Calculated properties

Calculations on the etch step (*Si)(*SiF)2SiF + HF(g) → (*Si)(*SiF)SiF2 + *SiHF (HF breaking the Si-Si chain bond) on Si(110) surface with each topmost Si atom bonded to one F atom (cell area 1.25 nm²) with rev-vdW-DF2//r2SCAN+rVV10 (remark: not checked against measurements) yield an adsorption energy E_ads before reaction (negative = exothermic) of -0.20 eV and a product energy minus the sum of the isolated reactant energies of -0.18 eV.
With PBE0-D3(BJ)//ωB97X-D3(BJ), we obtain for the gas-phase ion-pair formation e⁻ + SiF(OMe)2 → Si(OMe)2⁺ + F⁻ + e⁻ (remark: not checked against measurements) a thermochemical threshold at 0 K of 9.73 eV.
With PBE0-D3(BJ)/SMD//B3LYP-D4, we obtain for HF-mediated Ti–O bond scission in the TiO₂ model cluster TiF₃-OTi(OH)₃ in water (3 extra explicit H2O, [etchant] = 1 M, incoming ligand coordinates to the metal first) (remark: this method missed its lab check; rough, as its top isn't a saddle; the metal has fewer neighbors than in many solids, so may react far more easily than its film; the metal may hold too few waters; ωB97M-V's barriers on metals are below measured ones; forms with a further bridge, which can be much lower, were left out) a ΔG‡(25 °C, largest rise from reactants or any earlier minimum) of 47.5 kJ mol⁻¹ and a log₁₀(k_TST/s⁻¹) per bond (25 °C, [etchant] = 1 M) of 4.5.
Calculations on silicon on the zirconium site in baddeleyite (ZrO₂) (spin-polarized, total moment 1 μB at charge state +1 and 0 μB at charge state 0, not the lowest-energy structure but a metastable one at charge state +1) with DD-r2SCAN yield a (+/0) thermodynamic transition level above the valence band edge of 1.10 eV and a (+/0) thermodynamic transition level below the conduction band edge of 4.91 eV.
Calculations on Al on Mo's site paired with one Mo vacancy in Al8Mo3 in C2/m (cell with β = 101°) with RPBE + transition-state theory with r2SCAN vibrations (remark: the same calculation in r2SCAN missed its lab check on diffusion in compounds; a lower path may exist; uses lower magnetic states in which it wasn't relaxed) yield a lg D of the migrating defect in the [010] direction (b axis), D in cm² s⁻¹, 300 °C of -33.6.
Calculations on crystalline SiGe (F-43m) containing 6.25 Sb_Ge impurities per hundred Ge sites (1.5×10²¹ cm⁻³) (long-range-ordered alloy, regularly spaced neutral dopants, constrained to the pristine r2SCAN cell, no SO coupling) with TASK on r2SCAN geometries (remark: the same calculation in HSE06 missed its lab check; the sampled k-points may miss some valleys) yield an optical effective mass m*_opt of the dopant-free host with as many extra electrons and a uniform neutralizing background of 0.380 m₀ and an unscreened ħω_p (undoped host, same electron count, jellium background) of 2.31 eV.
With rev-vdW-DF2, we obtain for Mo((CH3)3CN)2(NH3) adsorbed on Mo/N-terminated β-Mo2N(001) (remark: this method missed its lab check; the program warned about an electronic state) an E_form using solid Mo and CH₄, NH₃ and H₂ gases as references of 2.72 eV.
Calculations on the gas-phase reaction SiH3OH → SiH2OH + H with r2SCAN-D4//PBE0-D3(BJ) (remark: not checked against measurements) yield a ΔH_298K of reaction of 367.7 kJ mol⁻¹.
Calculations on an O atom (bonded to 1 In, 1 Ga and 2 Zn; to 1 In, 1 Ga and 1 Zn without the defect; 3.09 Å from the defect) at interstitial H (charge -1; as H on metal; nearest metals Ga at 1.6 Å, Ga at 2.0 Å, In at 2.6 Å, Zn at 3.5 Å and Zn at 3.5 Å) in a-InGaZnO₄ model prepared by cooling at 270 K/ps with LAK on r2SCAN geometries (remark: such values missed their lab check; a learned potential made the glass; usually not the lowest form at this charge) yield an oxygen-17 quadrupolar coupling C_Q of 2.05 MHz.
Calculations on XeF₂ adsorbate on Si–CH₃-functionalized α-cristobalite SiO₂(101) (Si–CH₃: 4.9 nm⁻²) (molecular adsorbate, areal density 0.61 nm⁻²) with rev-vdW-DF2//r2SCAN+rVV10 (remark: not checked against measurements; at best metastable, as a reacted form is lower in r2SCAN+rVV10) yield an Ead (negative values indicate attraction to the surface) of -0.22 eV.
With r²SCAN, we obtain for antipolar orthorhombic (Pbca) ZrO2 with Gd on 6.25% of the cation sites and F on 3.12% of the anion sites (stress-free, one quasi-random Zr30Gd2O62F2 cell) (remark: not checked against measurements) a shortest pseudocubic lattice parameter of 5.068 angstrom, an intermediate pseudo-cubic cell parameter of 5.128 angstrom and a max(apc, bpc, cpc) of 5.291 angstrom.
Calculations on rock salt GaN with Hf on 18.8% of the cation sites and compensating vacancies on 6.25% of the cation sites (stress-free, one quasi-random Ga36Hf9N48 cell) with HSE06 on r2SCAN+rVV10 geometries (remark: this method missed its lab check) yield a calculated energy band gap (counting any defect levels) of 2.98 eV.
Calculations on antifluorite Rh₂As (grain-boundary-free, perfectly rough surfaces (p = 0), orientationally averaged) with PBEsol + a Boltzmann size-effect model (remark: not checked against measurements; its bulk resistivity comes from a calculation that missed its lab check) yield a resistivity of a 5 nm wide square wire at 295 K of 23.8 μΩ-cm, a resistivity of a 10 nm wide square wire at 295 K of 14.1 μΩ-cm, a resistivity of a 20 nm wide square wire at 295 K of 9.14 μΩ-cm and a resistivity of a 50 nm wide square wire at 295 K of 6.14 μΩ-cm.
Calculations on nitrogen on the oxygen site in polar orthorhombic HfO₂ in Pca2₁ (lowest-energy configuration for each charge state) with r²SCAN (remark: not checked against measurements) yield a P_min (q = -1, EF at VBM), lowest principal value of the elastic dipole tensor Pij (P > 0 for expansion) of 0.8 eV, a P2 (principal elastic dipole components ordered P1 ≤ P2 ≤ P3, positive = expansive), q = -1, EF = E_VBM of 5.4 eV and a P1 in the -1 charge state for EF = Ev (elastic dipole principal values ordered P1 ≥ P2 ≥ P3, positive for dilatation of the crystal) of 5.7 eV.
Calculations on SiH₂N(C(CH₃)(NCH₃))(CH₃) adsorbed on the Ni termination of δ-Ni₂Si(100) (unit cell with b < a < c) with optB88-vdW//rev-vdW-DF2 (remark: the same calculation in rev-vdW-DF2 missed its lab check) yield a ΔEf [CH₄(g)/NH₃(g)/SiH₄(g)/H₂(g) reference] of 1.48 eV.
With r2SCAN+rVV10//rev-vdW-DF2, we obtain for dissociation of adsorbed Al(C₂H₅)Cl into Al(C₂H₅)* and Cl* on Al-terminated Al₃Ta(110) (remark: this method puts whole depositions too far uphill) a ΔE_rxn (species adsorbed separately) of 0.53 eV.
Calculations on selenium on the nitrogen site in wurtzite AlN (net charge +1 e) with r²SCAN (remark: such values missed their lab check, which had only other elements) yield an average initial-state Al 2p core-level shift (CLS, binding-energy scale) from pristine bulk for 3 atoms in the shell 2.3 Å from the defect center, lower in value of the shell's 2 environments of 0.66 eV, an initial-state ΔEB(Al 2p) w.r.t. perfect crystal (one atom at r = 2.3 Å from defect center, higher-valued of 2 site types at this r) of 0.80 eV and an initial-state Al 2p core-level shift ΔEB with respect to the perfect crystal for the atom at 3.2 Å from the defect centre of 0.72 eV.
Calculations on the gas-phase reaction BiH2(NEtMe) → BiH2 + NEtMe with ωB97M(2)//PBE0-D3(BJ) (remark: not checked against measurements) yield an enthalpy of bond dissociation at 298 K of 170.8 kJ mol⁻¹.
Calculations on neutral loss of NH₂ on electron ionization of gaseous Bi(NH₂)₂ (products: Bi(NH₂)⁺ + NH₂ + 2 e⁻) with CCSD(T)//ωB97X-D3(BJ) (remark: not checked against measurements) yield a thermochemical threshold at 0 K of 9.23 eV.
With rev-vdW-DF2, we obtain for the reaction CH3* → CH2* + H* on Mo(110) a stretched C-H bond length in the TS geometry (bond breaking) of 1.59 angstrom, a transition-state imaginary-mode wavenumber with immobile slab atoms, sign dropped of 1093 cm^-1, a net charge on the adsorbate at the saddle point (Bader partitioning) of -0.79 e and an E_ZPE(TS) − E_ZPE(IS) of -0.15 eV.
With PBE0-D3(BJ), we obtain for gaseous Ni(tfac)2 (tfac: trifluoroacetylacetonato) (remark: a ground state's spin is unsure) a total dipole moment of 0.03 D, an orbital energy of the HOMO of -7.08 eV, a calculated ΔE_HOMO-LUMO of 5.00 eV, a zero-point energy (ZPE) of 478.2 kJ mol⁻¹, a S°(298 K) of 623 J/(mol K) and a harmonic wavenumber of the strongest infrared band of 1670 cm^-1.
Calculations on the metathesis reaction IrCl(CO)₃ + AlH(CH₃)₂ → IrH(CO)₃ + Al(CH₃)₂Cl in the gas phase with ωB97X-D3(BJ) yield a S(products) − S(reactants) at 298 K and 1 bar of 6.9 J/(mol K) and a zero-point vibrational energy contribution to the heat of reaction of 2.7 kJ mol⁻¹.
With r²SCAN, we obtain for an O atom (neighbours Zn at 1.94 Å (which has 4 O), Zn at 1.96 Å (4 O), Zn at 2.00 Å (4 O), In at 2.20 Å (6 O)) in amorphous oxide of In and Zn in the atomic ratio 1:5 (pristine structure from quench run 1) (remark: not checked against measurements; a learned potential made the glass) an O 1s binding energy shift without final-state effects, relative to the O average in the defect-free film of 0.17 eV.
Calculations on the Cl⁻ + Si(CF₃)Cl⁺ ion-pair channel of gas-phase Si(CF₃)Cl₂ under electron impact with CCSD(T)//ωB97X-D3(BJ) (remark: not checked against measurements) yield a thermochemical threshold at 0 K of 9.26 eV.
Calculations on gaseous TiO(OH) (name: hydroxooxotitanium) with binary-encounter-Bethe (BEB) theory on Hartree-Fock orbitals with an ωB97M-V threshold (remark: not checked against measurements; its ionization threshold is unsure; Hartree-Fock's electronic state may differ from DFT's) yield a Maxwellian EII rate coefficient at kT_e = 2 eV of 2.3e-16 m³/s, a Maxwellian EII rate coefficient at kT_e = 3 eV of 1.7e-15 m³/s, a Maxwellian EII rate coefficient at kT_e = 5 eV of 1e-14 m³/s and a Maxwellian EII rate coefficient at kT_e = 10 eV of 4.9e-14 m³/s.
With transition-state theory on r2SCAN+rVV10, we obtain for the reaction O-[C3H9Si]* + Ru(EtCp)2 → O-Ru(EtCp)* + [C3H9Si]EtCp (Ru(EtCp)2 = bis(ethylcyclopentadienyl)ruthenium) at a full inhibitor layer of (dimethylamino)trimethylsilane (bound by SiMe3(NMe2) + H* → SiC3H9* + C2H7N; 3.9 per nm²) on amorphous Ta2O5 with 4.7 OH per nm² (1.27 nm² cell, gas at 10 Pa) (remark: not checked against measurements; from a constrained structure, not a true saddle; one patch of a glass that a learned potential made; the slab has a lower form; with estimated vibrations) a log10 of the reaction probability at 250 °C of -62.0.
Calculations on Si-Si bond cleavage in Si(SiH₃)₂(OH)-SiH₃ (a cluster model of silicon) by HF₂⁻ in aqueous solution (1 further explicit water, etchant at 1 mol/L, associative path) with DLPNO-CCSD(T)/CBS//B3LYP-D4 plus ωB97M-V/SMD solvation (remark: this method missed its lab check; the change with temperature is unreliable; rough, as its top isn't a saddle; with so few waters the separated reactants lie too high, so the etchant seems too reactive) yield a log₁₀(k_TST/s⁻¹) per bond (80 °C, [etchant] = 1 M) of -0.7.
Calculations on the gas-phase bond fission of ZnHF yielding ZnF + H with CCSD(T)//ωB97X-D3(BJ) (remark: not checked against measurements) yield an energy required to break the bond at T = 0 K of 3.48 eV.
Calculations on an In atom (bonded to 6 O; to 5 O without the defect; 3.34 Å from the defect) at interstitial H (charge -1; as H on metal; nearest metals Ga at 1.5 Å, In at 2.3 Å, In at 2.5 Å, In at 3.3 Å and Ga at 3.4 Å) in amorphous oxide of In and Ga in the atomic ratio 3:1 with HSE06 on r2SCAN geometries (remark: such values missed their lab check, which had only other elements; a learned potential made the glass; usually not the lowest form at this charge; includes a lasting rearrangement of the glass) yield a ¹¹⁵In quadrupolar coupling constant C_Q of -241 MHz.
Calculations on Rh on C's site in 3C-SiC in F-43m (charge +1, no free-carrier scattering, 1e20 defects/cm³) with HSE06 (partly with r2SCAN force constants) + T-matrix and Boltzmann transport (remark: the same calculation in r2SCAN missed its lab check on dopants that give free carriers; the defect's scattering is probably a little low; from a small supercell, whose images affect the defect strongly) yield an avg. phonon-defect scattering rate (ΔIFC only, f = 2 THz) of 0.16 ns⁻¹, an avg. phonon-defect scattering rate (ΔIFC only, f = 3 THz) of 1.1 ns⁻¹, an avg. phonon-defect scattering rate (ΔIFC only, f = 4 THz) of 13 ns⁻¹, an avg. phonon-defect scattering rate (ΔIFC only, f = 6 THz) of 42 ns⁻¹, an avg. phonon-defect scattering rate (ΔIFC only, f = 8 THz) of 100 ns⁻¹ and an avg. phonon-defect scattering rate (ΔIFC only, f = 12 THz) of 98 ns⁻¹.
Calculations on hexagonal Si₃N₄ in P6₃/m (β-Si₃N₄ prototype, uniaxial strain εzz with z ⊥ (10-10), εxx = εyy = εxy = 0) with r²SCAN (remark: on a k-mesh that may miss the band edges) yield a calculated bandgap under a tensile strain of 22.5% of 1.47 eV and a calculated bandgap under a tensile strain of 24% of 1.31 eV.
With r2SCAN molecular dynamics, we obtain for the recoil ejection of O from the surface of initially bare TiN(100), then modified (N replaced by 2 O: 8.4 per nm²) (O knocked outward at 0° to the surface normal, no atom higher, 2 O-Ti bonds to the substrate, 0.71 nm² supercell at 0 K) (remark: not checked against measurements) a minimum recoil energy for ejection of 10.6 eV and a threshold recoil energy divided by the unrelaxed removal energy of 1.15.